Q: What does r²SCAN+D3(BJ) give for BiTeS2 (No. 5)?
A: The incompressibility is 20 GPa.

Q: What does LDA give for Sc2CdO4 (No. 227)?
A: The heat of formation is -3.20 eV per atom.

Task: estimate the MS-B86bl result for PtCoRuW (No. 47) (remark: doubtful: it includes the strain energy of another functional's geometry).
Answer: heat of formation -0.15 eV per atom

Q: What does PBEsol+DMFT give for Fe2Pt5Ni (No. 139)?
A: The largest screened d-shell local moment in the paramagnetic phase is 2.865 μB and the maximum instantaneous local moment of a d shell is 3.015 μB.

Task: estimate the PBEsol result for ordered Al0.25Ga0.75N (No. 221).
Answer: volume 9.1 Å3/atom

Task: estimate the HSE06 result for BaO (P63/mmc).
Answer: theoretical minimum vertical band gap 3.462 eV
When BaO (NaCl type, Fm-3m) is measured, the smallest direct gap is 3.98 eV (single crystal, 2 K, direct gap at X point).

Task: estimate the HSE06 result for CaLiBN2 (No. 119).
Answer: volume 16.2 Å3/atom

Task: estimate the PBEsol result for CdB (No. 166).
Answer: theoretical electronic band gap 0.00 eV